{"compound": "isolated Co adatom on Cu(110) under 3% biaxial compressive strain", "method": "transition-state theory on r2SCAN+rVV10", "remark": "not checked against measurements", "rate constant k_hop(25 °C) per path, second easiest direction [s⁻¹]": 7.6e-11, "rate constant k_hop(100 °C) per path, second easiest direction [s⁻¹]": 2.9e-06, "rate constant k_hop(250 °C) per path, second easiest direction [s⁻¹]": 0.49, "rate constant k_hop(400 °C) per path, second easiest direction [s⁻¹]": 380}